Calculated properties

monoclinic magnesium lead iodide (MgPb2I6) (C2/m, No. 12), -1.5% axial strain in the [010] direction by r2SCAN+D3(BJ) -> strain energy 0.738 meV atom⁻¹, longitudinal stress in uniaxial tension (+) or compression (−) -0.406 GPa